Compound & Case & Functional & Remark & Result \\
\hline
a-HfO₂ with a surface OH coverage of 6.7 per nm² & reaction [C4H10O3P]H* + Hf(OtBu)4 → [C4H10O3P]Hf(OtBu)3* + tBuOH (Hf(OtBu)4 = tetrakis(tert-butoxo)hafnium) at a full inhibitor layer of butylphosphonic acid (bound by BuPO3H2 + OH* → PC4H10O3* + H2O; 3.3 per nm²), 1.19 nm² supercell & r²SCAN+rVV10 & not checked against measurements; one patch of a glass that a learned potential made & apparent barrier (transition state vs. separated reactants) 0.26 eV; ΔE, separated reactants → adsorbed products -0.02 eV; net reaction energy with reactants and products at infinite separation 0.42 eV \\
a-SiO₂ in the dried state (surface concentration of free OH: 1.4/nm²) with Si sites that are strained and exposed & reaction [C4H9S]* + MoO2Cl2 → Cl* + [C4H9S]MoO2Cl at a full inhibitor layer of butanethiol (bound by BuSH → C4H9S* + H*; 0.7 per nm²), 1.45 nm² supercell & ωB97M-V//r²SCAN+rVV10 & not checked against measurements; one patch of a glass that a learned potential made; the slab has a lower form & apparent barrier (transition state vs. separated reactants) 0.37 eV; activation energy from the adsorbed state 1.11 eV; ΔE, separated reactants → adsorbed products -0.60 eV; net reaction energy with reactants and products at infinite separation 0.26 eV \\
bare Ru(0001) & reaction HfCp(NMe2)3 → Hf(C5H5)(NMe2)2* + NMe2* (HfCp(NMe2)3 = (cyclopentadienyl)tris(dimethylamido)hafnium) at a full inhibitor layer of 3-hexyne (bound by hexyne → C6H9* + ½ H2; 3.2 per nm²), less one molecule per cell,, 1.57 nm² cell & rev-vdW-DF2//r²SCAN+rVV10 & not checked against measurements & apparent barrier (transition state vs. separated reactants) 2.11 eV; activation energy from the adsorbed state 2.76 eV; ETS(inhibited) − ETS(uninhibited), each at its best site 3.88 eV; ΔE, separated reactants → adsorbed products 1.09 eV \\
amorphous Si3N4 with 4.3 NH2 and 4.3 NH per nm² & reaction N-H* + HfCl4 → N-HfCl3* + HCl at a full inhibitor layer of trichloro(propyl)silane (bound by Si(nPr)Cl3 + H* → SiC3H7Cl2* + HCl; 2.6 per nm²), 1.16 nm² cell & HSE06-D3(BJ)//r²SCAN+rVV10 & not checked against measurements; an unconfirmed saddle; its edge-sharing tetrahedra may be unusually reactive; one patch of a glass that a learned potential made; the slab has a lower form & apparent barrier (transition state vs. separated reactants) 1.20 eV; activation energy from the adsorbed state 1.96 eV; ETS(inhibited) − ETS(uninhibited), each at its best site 2.70 eV \\